Computed values

Calculations on HfNb3Co8Al4 (space group Pm-3m) with MACE-MPA-0 (machine-learned potential) yield a formation energy of -0.46 eV atom⁻¹.